Relaxed structures from a DFT study of As on Si's site at the Frank partial of vacancy type in Si (Fd-3m)

They can include metastable forms and reference structures, such as a clean host or a free molecule. Learned potentials proposed many of the starting structures, and made any amorphous part.

The defect in the dipole's cell (AsSi615, charge -1), relaxed in r2SCAN:
616
Lattice="21.269 -20.057 -2.2998 19.0102 20.057 1.6686 0 0 15.3992" pbc="T T T"
Si 31.868 -7.038 -0.557
Si 34.04 -6.031 -0.589
Si 34.059 -3.639 -0.615
Si 29.603 -3.131 -0.613
Si 36.29 -2.779 -0.623
Si 23.003 -13.387 -0.36
Si 23.038 -11.035 -0.364
Si 29.72 -10.598 -0.447
Si 25.267 -10.166 -0.394
Si 25.306 -7.806 -0.394
Si 20.744 -7.303 -0.356
Si 27.493 -6.797 -0.432
Si 20.734 -4.996 -0.351
Si 27.53 -4.417 -0.42
Si 22.938 -4.226 -0.362
Si 18.591 -1.136 -0.366
Si 18.446 -17.273 -0.338
Si 20.718 -16.523 -0.346
Si 20.748 -14.173 -0.34
Si 16.189 -13.322 -0.302
Si 16.203 -10.96 -0.293
Si 18.486 -10.342 -0.328
Si 18.502 -8.024 -0.335
Si 14.019 -6.883 -0.292
Si 14.034 -4.549 -0.327
Si 16.34 -4.17 -0.342
Si 22.755 -1.947 -0.292
Si 11.761 -9.72 -0.196
Si 11.729 -7.332 -0.163
Si 24.863 -1.128 -0.222
Si 7.361 -6.058 -0.082
Si 24.846 1.136 -0.135
Si 7.393 -3.641 -0.04
Si 9.661 -2.889 -0.046
Si 2.822 -0.386 0.043
Si 27.118 1.388 0.032
Si 7.308 0.435 0.131
Si 9.543 -0.351 0.244
Si 30.746 0.37 1.076
Si 32.98 -0.42 1.192
Si 30.749 -3.878 1.319
Si 32.924 -2.853 1.308
Si 13.174 -1.366 1.279
Si 39.71 -0.379 1.304
Si 37.465 0.401 1.279
Si 30.728 -6.305 1.37
Si 15.452 -1.135 1.437
Si 30.628 2.904 1.366
Si 32.896 3.658 1.363
Si 32.925 6.074 1.405
Si 26.371 -13.263 1.538
Si 26.407 -10.888 1.525
Si 28.582 -9.882 1.485
Si 28.632 -7.494 1.479
Si 24.139 -7.145 1.539
Si 26.327 -3.872 1.533
Si 15.417 1.131 1.532
Si 28.557 7.349 1.487
Si 28.523 9.736 1.521
Si 21.865 -17.289 1.576
Si 24.121 -16.494 1.57
Si 17.325 -14.121 1.614
Si 24.146 -14.132 1.561
Si 19.602 -13.422 1.59
Si 19.631 -11.083 1.591
Si 21.887 -10.319 1.565
Si 15.11 -10.099 1.64
Si 21.908 -7.985 1.564
Si 15.107 -7.753 1.628
Si 17.399 -7.245 1.593
Si 17.417 -4.947 1.583
Si 24.135 -4.816 1.553
Si 19.638 -4.232 1.577
Si 12.964 -3.655 1.596
Si 19.598 -1.926 1.57
Si 21.744 -1.162 1.626
Si 17.525 1.955 1.605
Si 26.258 4.567 1.644
Si 26.266 6.903 1.614
Si 21.798 10.358 1.65
Si 24.081 10.975 1.616
Si 24.096 13.338 1.625
Si 12.835 -10.653 1.711
Si 26.082 -1.578 1.703
Si 21.66 1.136 1.687
Si 23.787 1.932 1.722
Si 17.343 4.234 1.68
Si 23.951 4.201 1.672
Si 12.758 4.434 1.74
Si 19.545 5.01 1.67
Si 19.538 7.317 1.677
Si 14.978 7.82 1.714
Si 21.779 8.039 1.655
Si 15.015 10.18 1.715
Si 17.245 11.049 1.685
Si 17.281 13.401 1.682
Si 19.537 14.187 1.662
Si 19.568 16.537 1.668
Si 21.84 17.288 1.661
Si 8.415 -7.002 1.827
Si 10.659 -6.373 1.787
Si 10.66 -3.955 1.837
Si 12.789 6.813 1.754
Si 10.558 10.615 1.767
Si 3.979 -3.557 1.911
Si 6.249 -2.808 1.901
Si 3.994 2.793 1.945
Si 10.684 3.148 1.933
Si 6.226 3.654 1.936
Si 6.241 6.046 1.91
Si 8.412 7.055 1.877
Si 6.194 -0.395 2.031
Si 27.695 0.127 2.005
Si 3.958 0.401 1.98
Si 10.559 0.681 2.226
Si 29.733 -0.661 2.952
Si 12.598 -0.117 3.147
Si 34.094 0.412 3.141
Si 34.06 -3.639 3.236
Si 29.601 -3.132 3.238
Si 36.291 -2.779 3.227
Si 36.329 -0.387 3.192
Si 31.869 -7.038 3.293
Si 34.041 -6.031 3.261
Si 34.039 2.824 3.272
Si 36.308 3.573 3.262
Si 29.631 3.964 3.338
Si 31.868 7.015 3.347
Si 29.721 -10.598 3.403
Si 27.493 -6.803 3.416
Si 27.532 -4.425 3.43
Si 16.446 -1.9 3.382
Si 29.622 6.386 3.388
Si 18.446 -17.273 3.511
Si 20.718 -16.523 3.504
Si 20.747 -14.174 3.51
Si 23.002 -13.388 3.489
Si 16.191 -13.32 3.548
Si 23.038 -11.037 3.485
Si 18.488 -10.34 3.522
Si 25.266 -10.168 3.456
Si 18.505 -8.02 3.515
Si 25.306 -7.809 3.456
Si 20.748 -7.297 3.494
Si 20.737 -4.988 3.499
Si 14.033 -4.549 3.523
Si 16.34 -4.17 3.508
Si 22.945 -4.217 3.49
Si 18.589 -1.137 3.486
Si 18.524 1.164 3.536
Si 14.211 1.591 3.453
Si 25.176 7.77 3.544
Si 25.173 10.115 3.533
Si 27.447 10.668 3.463
Si 16.205 -10.957 3.557
Si 14.019 -6.883 3.558
Si 22.744 -1.933 3.562
Si 24.876 -1.162 3.637
Si 20.664 1.942 3.601
Si 27.32 3.684 3.577
Si 13.957 3.877 3.64
Si 20.638 4.248 3.593
Si 16.148 4.829 3.616
Si 22.856 4.966 3.589
Si 16.145 7.157 3.632
Si 22.885 7.265 3.577
Si 18.374 8 3.607
Si 18.396 10.333 3.606
Si 13.874 10.902 3.645
Si 20.653 11.097 3.58
Si 13.91 13.278 3.633
Si 20.683 13.437 3.582
Si 16.137 14.145 3.61
Si 22.961 14.137 3.558
Si 16.163 16.507 3.602
Si 18.42 17.302 3.596
Si 11.762 -9.72 3.654
Si 11.729 -7.333 3.687
As 24.811 1.158 3.719
Si 11.652 7.509 3.691
Si 11.697 9.897 3.686
Si 7.361 -6.058 3.768
Si 7.393 -3.64 3.809
Si 9.661 -2.889 3.805
Si 9.554 6.323 3.801
Si 2.821 -0.386 3.893
Si 0.577 0.392 3.869
Si 27.149 1.381 3.873
Si 7.361 2.869 3.864
Si 9.537 3.895 3.852
Si 7.308 0.435 3.981
Si 9.543 -0.352 4.094
Si 30.751 0.374 4.931
Si 32.985 -0.418 5.042
Si 13.174 -1.366 5.13
Si 37.465 0.401 5.129
Si 30.728 -6.304 5.218
Si 30.75 -3.878 5.169
Si 32.925 -2.852 5.157
Si 39.709 -0.379 5.154
Si 30.632 2.908 5.225
Si 32.899 3.66 5.215
Si 28.582 -9.881 5.334
Si 28.632 -7.493 5.328
Si 15.452 -1.135 5.287
Si 32.926 6.076 5.256
Si 28.557 7.349 5.338
Si 21.866 -17.289 5.426
Si 24.121 -16.494 5.419
Si 24.146 -14.132 5.411
Si 19.602 -13.422 5.439
Si 26.372 -13.263 5.387
Si 19.631 -11.083 5.441
Si 26.408 -10.888 5.375
Si 21.887 -10.319 5.415
Si 21.908 -7.985 5.414
Si 17.4 -7.243 5.443
Si 24.138 -7.146 5.388
Si 17.418 -4.945 5.433
Si 24.134 -4.816 5.406
Si 19.639 -4.23 5.429
Si 26.325 -3.87 5.374
Si 12.964 -3.655 5.447
Si 19.601 -1.924 5.42
Si 15.418 1.131 5.384
Si 28.523 9.736 5.37
Si 17.325 -14.121 5.464
Si 15.112 -10.096 5.49
Si 15.109 -7.751 5.478
Si 21.746 -1.16 5.492
Si 21.672 1.138 5.528
Si 17.526 1.954 5.459
Si 17.344 4.234 5.531
Si 23.95 4.201 5.508
Si 26.257 4.567 5.506
Si 19.545 5.01 5.524
Si 26.267 6.903 5.463
Si 19.538 7.317 5.527
Si 21.78 8.038 5.507
Si 21.798 10.357 5.5
Si 17.244 11.049 5.535
Si 24.081 10.975 5.466
Si 24.096 13.338 5.475
Si 17.281 13.401 5.532
Si 19.537 14.187 5.512
Si 19.568 16.537 5.518
Si 21.84 17.287 5.511
Si 12.838 -10.649 5.561
Si 10.66 -6.374 5.636
Si 26.078 -1.577 5.579
Si 12.758 4.434 5.59
Si 12.788 6.812 5.604
Si 14.978 7.82 5.565
Si 15.015 10.18 5.565
Si 10.559 10.615 5.617
Si 8.415 -7.002 5.676
Si 10.66 -3.955 5.687
Si 23.797 1.937 5.677
Si 8.413 7.055 5.728
Si 3.979 -3.557 5.761
Si 6.248 -2.808 5.751
Si 3.959 0.401 5.83
Si 3.994 2.793 5.795
Si 10.683 3.148 5.783
Si 6.226 3.654 5.786
Si 6.242 6.046 5.76
Si 6.194 -0.395 5.881
Si 27.69 0.128 5.875
Si 10.559 0.681 6.076
Si 29.735 -0.666 6.794
Si 36.329 -0.387 7.043
Si 12.598 -0.117 6.997
Si 34.095 0.413 6.993
Si 31.868 -7.038 7.142
Si 34.04 -6.031 7.11
Si 34.059 -3.638 7.085
Si 29.601 -3.134 7.087
Si 36.291 -2.779 7.076
Si 34.04 2.824 7.123
Si 36.309 3.573 7.112
Si 16.449 -1.899 7.232
Si 29.631 3.977 7.189
Si 29.627 6.394 7.239
Si 31.872 7.021 7.197
Si 23.003 -13.388 7.339
Si 23.038 -11.036 7.335
Si 29.72 -10.598 7.253
Si 25.266 -10.166 7.305
Si 25.305 -7.806 7.305
Si 20.744 -7.303 7.344
Si 27.492 -6.796 7.263
Si 27.527 -4.415 7.279
Si 22.937 -4.225 7.342
Si 18.592 -1.136 7.337
Si 14.211 1.59 7.304
Si 27.448 10.667 7.312
Si 18.446 -17.273 7.362
Si 20.718 -16.523 7.354
Si 20.748 -14.173 7.359
Si 16.19 -13.321 7.397
Si 16.204 -10.959 7.406
Si 18.487 -10.342 7.372
Si 18.503 -8.023 7.365
Si 14.02 -6.882 7.408
Si 20.734 -4.996 7.35
Si 14.034 -4.548 7.373
Si 16.341 -4.169 7.358
Si 22.753 -1.946 7.419
Si 18.536 1.164 7.385
Si 27.328 3.676 7.43
Si 20.644 4.244 7.443
Si 22.864 4.957 7.443
Si 22.887 7.257 7.426
Si 25.177 7.768 7.395
Si 25.174 10.113 7.382
Si 20.653 11.097 7.43
Si 20.683 13.436 7.432
Si 22.961 14.137 7.408
Si 18.42 17.301 7.446
Si 11.762 -9.718 7.504
Si 11.73 -7.331 7.537
Si 24.86 -1.125 7.493
Si 20.68 1.938 7.455
Si 13.958 3.877 7.49
Si 16.148 4.828 7.466
Si 16.145 7.157 7.482
Si 11.652 7.508 7.541
Si 18.375 7.999 7.457
Si 11.697 9.897 7.536
Si 18.397 10.332 7.456
Si 13.874 10.901 7.495
Si 13.91 13.277 7.483
Si 16.137 14.145 7.46
Si 16.164 16.507 7.452
Si 7.361 -6.058 7.618
Si 24.845 1.139 7.586
Si 7.393 -3.641 7.659
Si 9.661 -2.889 7.654
Si 2.821 -0.386 7.743
Si 0.577 0.392 7.718
Si 27.121 1.386 7.739
Si 7.361 2.869 7.714
Si 9.537 3.894 7.702
Si 9.554 6.322 7.651
Si 7.308 0.435 7.831
Si 9.543 -0.351 7.944
Si 30.746 0.372 8.779
Si 32.98 -0.419 8.891
Si 30.749 -3.878 9.019
Si 32.924 -2.852 9.006
Si 13.175 -1.366 8.979
Si 39.71 -0.379 9.004
Si 37.466 0.401 8.979
Si 30.727 -6.305 9.068
Si 15.453 -1.135 9.137
Si 30.628 2.907 9.07
Si 32.896 3.659 9.064
Si 32.925 6.075 9.106
Si 26.371 -13.262 9.237
Si 26.407 -10.887 9.225
Si 28.581 -9.879 9.183
Si 28.63 -7.49 9.177
Si 24.138 -7.145 9.239
Si 26.327 -3.865 9.23
Si 15.422 1.131 9.232
Si 28.557 7.352 9.188
Si 28.524 9.738 9.22
Si 21.865 -17.289 9.276
Si 24.121 -16.494 9.269
Si 17.324 -14.122 9.314
Si 24.146 -14.132 9.261
Si 19.602 -13.422 9.289
Si 19.631 -11.083 9.291
Si 21.887 -10.319 9.265
Si 15.112 -10.096 9.339
Si 21.908 -7.986 9.264
Si 15.109 -7.751 9.328
Si 17.4 -7.244 9.293
Si 17.419 -4.945 9.283
Si 24.137 -4.816 9.256
Si 19.639 -4.23 9.278
Si 12.964 -3.655 9.296
Si 19.605 -1.923 9.271
Si 21.747 -1.154 9.337
Si 17.531 1.953 9.306
Si 26.268 6.901 9.314
Si 21.799 10.355 9.349
Si 24.081 10.974 9.315
Si 24.097 13.337 9.325
Si 12.838 -10.649 9.411
Si 26.079 -1.578 9.419
Si 21.694 1.146 9.385
Si 17.347 4.233 9.38
Si 23.949 4.185 9.365
Si 12.759 4.434 9.44
Si 26.254 4.567 9.351
Si 19.549 5.007 9.373
Si 19.54 7.315 9.376
Si 14.978 7.82 9.415
Si 21.782 8.035 9.356
Si 15.015 10.18 9.414
Si 17.245 11.049 9.385
Si 17.281 13.401 9.381
Si 19.537 14.186 9.362
Si 19.568 16.536 9.368
Si 21.84 17.287 9.361
Si 8.415 -7.002 9.527
Si 10.66 -6.373 9.487
Si 10.66 -3.955 9.537
Si 23.834 1.915 9.484
Si 12.789 6.813 9.454
Si 10.558 10.615 9.466
Si 3.979 -3.557 9.61
Si 6.249 -2.808 9.601
Si 3.994 2.793 9.644
Si 10.684 3.148 9.633
Si 6.226 3.654 9.635
Si 6.241 6.046 9.61
Si 8.412 7.055 9.577
Si 6.194 -0.396 9.731
Si 27.691 0.13 9.72
Si 3.958 0.401 9.68
Si 10.56 0.681 9.926
Si 29.729 -0.666 10.645
Si 12.6 -0.116 10.846
Si 34.093 0.412 10.841
Si 34.059 -3.638 10.935
Si 29.601 -3.133 10.937
Si 36.291 -2.779 10.926
Si 36.328 -0.387 10.892
Si 31.868 -7.038 10.992
Si 34.04 -6.031 10.96
Si 34.038 2.824 10.972
Si 36.307 3.572 10.962
Si 29.629 3.975 11.036
Si 31.871 7.021 11.047
Si 29.72 -10.596 11.102
Si 27.493 -6.799 11.115
Si 27.529 -4.421 11.129
Si 16.448 -1.9 11.082
Si 29.627 6.392 11.087
Si 18.446 -17.273 11.211
Si 20.717 -16.523 11.204
Si 20.747 -14.174 11.209
Si 23.002 -13.388 11.189
Si 16.189 -13.321 11.247
Si 23.038 -11.036 11.185
Si 18.487 -10.342 11.221
Si 25.266 -10.167 11.155
Si 18.503 -8.023 11.215
Si 25.305 -7.808 11.155
Si 20.745 -7.302 11.194
Si 20.735 -4.995 11.199
Si 14.034 -4.548 11.223
Si 16.341 -4.17 11.207
Si 22.938 -4.223 11.19
Si 18.591 -1.136 11.186
Si 18.535 1.164 11.236
Si 14.214 1.591 11.152
Si 25.176 7.769 11.244
Si 25.174 10.113 11.232
Si 27.448 10.668 11.162
Si 16.204 -10.959 11.256
Si 14.019 -6.883 11.258
Si 22.758 -1.943 11.263
Si 24.864 -1.119 11.335
Si 20.678 1.935 11.299
Si 27.326 3.673 11.275
Si 13.959 3.877 11.34
Si 20.646 4.242 11.293
Si 16.15 4.827 11.315
Si 22.865 4.959 11.289
Si 16.146 7.156 11.331
Si 22.887 7.258 11.278
Si 18.376 7.999 11.306
Si 18.397 10.332 11.305
Si 13.874 10.902 11.345
Si 20.654 11.095 11.28
Si 13.91 13.278 11.333
Si 20.684 13.435 11.282
Si 16.137 14.145 11.309
Si 22.961 14.136 11.258
Si 16.163 16.507 11.301
Si 18.42 17.302 11.295
Si 11.762 -9.719 11.353
Si 11.73 -7.332 11.386
Si 24.838 1.147 11.428
Si 11.652 7.509 11.391
Si 11.697 9.898 11.385
Si 7.361 -6.058 11.468
Si 7.393 -3.641 11.509
Si 9.661 -2.889 11.504
Si 9.554 6.324 11.501
Si 2.821 -0.386 11.593
Si 0.577 0.392 11.569
Si 27.114 1.384 11.585
Si 7.361 2.87 11.564
Si 9.537 3.896 11.551
Si 7.308 0.435 11.681
Si 9.543 -0.352 11.794
Si 30.745 0.37 12.626
Si 32.98 -0.419 12.741
Si 13.174 -1.366 12.829
Si 37.464 0.4 12.829
Si 30.728 -6.304 12.919
Si 30.749 -3.878 12.868
Si 32.925 -2.852 12.856
Si 39.709 -0.379 12.854
Si 30.628 2.906 12.918
Si 32.895 3.659 12.913
Si 28.582 -9.879 13.034
Si 28.63 -7.49 13.029
Si 15.452 -1.135 12.986
Si 32.925 6.075 12.955
Si 28.557 7.351 13.036
Si 21.865 -17.288 13.126
Si 24.121 -16.494 13.119
Si 24.146 -14.132 13.111
Si 19.602 -13.423 13.139
Si 26.372 -13.262 13.087
Si 19.631 -11.084 13.141
Si 26.408 -10.887 13.075
Si 21.887 -10.319 13.115
Si 21.909 -7.986 13.114
Si 17.4 -7.244 13.143
Si 24.138 -7.145 13.088
Si 17.419 -4.946 13.133
Si 24.137 -4.816 13.103
Si 19.639 -4.23 13.127
Si 26.328 -3.866 13.078
Si 12.964 -3.655 13.146
Si 19.605 -1.924 13.119
Si 15.421 1.131 13.083
Si 28.524 9.737 13.069
Si 17.324 -14.122 13.164
Si 15.111 -10.097 13.189
Si 15.109 -7.752 13.177
Si 21.748 -1.155 13.181
Si 21.692 1.145 13.232
Si 17.529 1.954 13.155
Si 17.346 4.233 13.23
Si 23.948 4.185 13.213
Si 26.253 4.567 13.196
Si 19.549 5.008 13.22
Si 26.268 6.901 13.163
Si 19.54 7.315 13.226
Si 21.782 8.035 13.206
Si 21.799 10.355 13.2
Si 17.244 11.049 13.235
Si 24.081 10.975 13.165
Si 24.096 13.337 13.175
Si 17.28 13.401 13.231
Si 19.537 14.186 13.211
Si 19.568 16.536 13.217
Si 21.84 17.287 13.21
Si 12.837 -10.649 13.261
Si 10.66 -6.374 13.336
Si 26.08 -1.579 13.261
Si 23.831 1.916 13.33
Si 12.758 4.434 13.289
Si 12.788 6.812 13.303
Si 14.978 7.82 13.263
Si 15.015 10.18 13.264
Si 10.559 10.616 13.316
Si 8.415 -7.003 13.376
Si 10.66 -3.955 13.387
Si 8.412 7.057 13.427
Si 3.979 -3.557 13.46
Si 6.248 -2.808 13.451
Si 3.959 0.402 13.53
Si 3.995 2.794 13.494
Si 10.684 3.148 13.483
Si 6.226 3.655 13.485
Si 6.241 6.047 13.459
Si 6.195 -0.395 13.58
Si 27.691 0.131 13.566
Si 10.559 0.681 13.775
Si 29.729 -0.665 14.493
Si 36.327 -0.387 14.743
Si 12.598 -0.117 14.696
Si 34.092 0.412 14.691
Si 34.038 2.823 14.82
Si 36.307 3.572 14.811
Si 16.448 -1.9 14.932
Si 29.631 3.975 14.884
Si 29.626 6.393 14.936
Si 31.871 7.02 14.896
Si 14.21 1.591 15.002
Si 27.448 10.667 15.012
Si 18.531 1.164 15.085
Si 20.674 1.938 15.141
Si 27.327 3.676 15.12
Si 20.644 4.244 15.144
Si 22.864 4.957 15.136
Si 22.886 7.257 15.129
Si 25.176 7.768 15.092
Si 25.174 10.113 15.082
Si 20.653 11.097 15.129
Si 20.683 13.437 15.131
Si 22.96 14.137 15.108
Si 18.419 17.301 15.145
Si 13.958 3.877 15.189
Si 16.148 4.828 15.164
Si 16.145 7.157 15.181
Si 11.652 7.508 15.241
Si 18.374 7.999 15.155
Si 11.697 9.897 15.235
Si 18.397 10.332 15.155
Si 13.874 10.901 15.194
Si 13.91 13.277 15.183
Si 16.137 14.145 15.159
Si 16.163 16.507 15.151
Si 0.577 0.392 15.418
Si 7.361 2.869 15.413
Si 9.537 3.895 15.401
Si 9.553 6.323 15.35
